Simulation summary

- zero-bias MIM junction of FE HfO2(001) (Pca2_1) with W(110) on both sides, 8 cation planes thick, bcc W strained to fit the film, abrupt single-domain model, polarization counted from cubic fluorite, with 1 O added for each outermost cation at its top interface, polarized toward the top interface: r²SCAN+rVV10 (remark: not checked against measurements) out-of-plane polarization ratio P_mid-film/P_bulk 99 %
- metal-ferroelectric-metal stack of (001)-oriented P4mm PbZr0.5Ti0.5O3 and Pt(001) electrodes at zero bias, 16 cation planes thick, ending in (Zr,Ti)O2 below and PbO above, ordered alloy, fcc Pt strained to fit the film, abrupt single-domain model, polarized away from the top interface: r²SCAN+rVV10 (remark: not checked against measurements) out-of-plane polarization ratio P_mid-film/P_bulk 91 %
- ferroelectric orthorhombic (Pca2_1) Hf0.5Zr0.5O2(001) sandwiched between ZrN(110) electrodes under short-circuit conditions, 8 cation layers, ordered alloy, rock-salt ZrN strained to match the film, abrupt interfaces, single domain, polarization referenced to cubic fluorite: r²SCAN+rVV10 (remark: not checked against measurements; the electrode is strained by up to 6.4%; an electrode reconstructed) out-of-plane polarization ratio P_mid-film/P_bulk 94 %
- zero-bias MIM junction of FE Hf0.5Zr0.5O2(111) (Pca2_1) with Ru(0001) on both sides, film of 6 cation layers, cation-ordered alloy, lattice-matched hcp Ru, sharp interfaces and one domain, cubic fluorite as the P = 0 reference, first metal plane of the top electrode made of Mo, P up, toward the top interface: r²SCAN+rVV10 (remark: not checked against measurements) out-of-plane polarization ratio P_mid-film/P_bulk 84 %
- ferroelectric Pca2_1 Hf0.5Zr0.5O2(001) film sandwiched between Ta-terminated TaN(111) electrodes under short-circuit conditions, 8 cation planes thick, ordered alloy, rock-salt TaN strained to fit the film, abrupt single-domain model, polarization counted from cubic fluorite, with 1/2 O removed and 1/2 N added for each outermost cation at its top interface, polarized away from the top interface: r²SCAN+rVV10 (remark: not checked against measurements; an electrode reconstructed) out-of-plane polarization ratio P_mid-film/P_bulk 108 %